First-principles data

[HSE06] strontium manganese zinc phosphide SrMnZnP (P4/nmm, no. 129): density of states within about 0.2 eV of the Fermi energy = 0.352 states/eV per atom, spin polarization near the Fermi level = -38.78 %, max. atomic spin moment m_s = 4.331 μB
[LDA] Ti3Hf2CN4 (I4mm, no. 107), -3% biaxial strain in the (110) plane: density of states within about 0.2 eV of the Fermi energy = 0.330 states/eV per atom
[MS0] AlZnCo2Cu2Ti2 (P-4m2, no. 115): density of states within about 0.2 eV of the Fermi energy = 0.852 states/eV per atom
[r2SCAN] Mn3Ni5 (Cmmm), +1% uniaxial strain along [010]: density of states within about 0.2 eV of the Fermi energy = 0.442 states/eV per atom, spin polarization near the Fermi level = -29.52 %, max. atomic spin moment m_s = 3.640 μB
[SOGGA] copper molybdenum bromide Cu2MoBr6 (R-3, no. 148): density of states within about 0.2 eV of the Fermi energy = 0.491 states/eV per atom, spin polarization near the Fermi level = 99.29 %, max. atomic spin moment m_s = 1.806 μB
[PBEsol] niobium palladium nickel silicide NbPdNi2Si4 (Pm, no. 6), on the lattice of HfPdNi2Si4: density of states within about 0.2 eV of the Fermi energy = 0.379 states/eV per atom
[SCAN] Mo4RhPt intermetallic (F-43m, no. 216), on the lattice of Cr4RhPt: density of states within about 0.2 eV of the Fermi energy = 0.614 states/eV per atom
[r2SCAN] Pt (platinum) (R-3m, no. 166): density of states within about 0.2 eV of the Fermi energy = 1.684 states/eV per atom, mean magnitude of the group velocity on the Fermi surface = 3.841 10⁵ m/s
[HSE06] TaRh (Pmma): density of states within about 0.2 eV of the Fermi energy = 0.628 states/eV per atom, mean magnitude of the group velocity on the Fermi surface = 5.288 10⁵ m/s
[r²SCAN+rVV10] SnTe2 (tin ditelluride) (P6_3mc, no. 186), -3% biaxial strain in the (0001) plane, other dimensions held (remark: doubtful): density of states within about 0.2 eV of the Fermi energy = 0.377 states/eV per atom
[optB86b-vdW] lanthanum indium hydride LaInH6 (R-3m, no. 166): density of states within about 0.2 eV of the Fermi energy = 0.124 states/eV per atom
[r²SCAN+rVV10] Ca2Ir4ZnPb3 intermetallic (P-4m2, no. 115): density of states within about 0.2 eV of the Fermi energy = 0.482 states/eV per atom
[r²SCAN+SOC] CuSnBi intermetallic (R-3m, no. 166), at 3 GPa (remark: doubtful): density of states within about 0.2 eV of the Fermi energy = 0.415 states/eV per atom
[r2SCAN] MnP-type MoAs (Pnma), +2.25% shear strain between [001] and [010]: density of states within about 0.2 eV of the Fermi energy = 0.543 states/eV per atom, elastic strain energy = 1.755 meV atom⁻¹, τ = 1.464 GPa
[r2SCAN] Zn2HgSeTe2 (C222, no. 21): density of states within about 0.2 eV of the Fermi energy = 0.016 states/eV per atom
[r²SCAN+rVV10+SOC] PdCaSi2Ge (I4mm, no. 107): density of states within about 0.2 eV of the Fermi energy = 0.284 states/eV per atom
[HSE03] TiZr2Se3Te3 (P3m1, no. 156): density of states within about 0.2 eV of the Fermi energy = 0.192 states/eV per atom
[BEEF-vdW] Ni2In-type dicobalt germanide: density of states within about 0.2 eV of the Fermi energy = 1.110 states/eV per atom
[LDA] Pt2SnS2Se4 (P3m1, no. 156), -0.75% uniaxial strain along [0001]: density of states within about 0.2 eV of the Fermi energy = 0.119 states/eV per atom
[BLYP] calcium copper germanide CaCu6Ge2 (P4/mmm, no. 123): density of states within about 0.2 eV of the Fermi energy = 0.284 states/eV per atom
[PBEsol] Ge3Si2C (P3m1, no. 156), +3% shear strain between [11-20] and [0001]: density of states within about 0.2 eV of the Fermi energy = 0.137 states/eV per atom, elastic strain energy = 2.600 meV atom⁻¹, τ = 1.544 GPa
[r2SCAN] TiTa4Fe5 intermetallic (P4/mmm, no. 123), +2.4% biaxial strain in the (001) plane (remark: doubtful): density of states within about 0.2 eV of the Fermi energy = 0.635 states/eV per atom, spin polarization near the Fermi level = 55.89 %, max. atomic spin moment m_s = 1.520 μB
[LDA] NbRu3 intermetallic (I4/mmm, no. 139), -3.6% uniaxial strain along [001]: density of states within about 0.2 eV of the Fermi energy = 1.110 states/eV per atom, mean magnitude of the group velocity on the Fermi surface = 4.291 10⁵ m/s, elastic strain energy = 16.03 meV atom⁻¹, applied uniaxial stress (σ > 0 for tension) = -9.399 GPa
[r2SCAN] Sn6NO (R-3, no. 148): density of states within about 0.2 eV of the Fermi energy = 0.518 states/eV per atom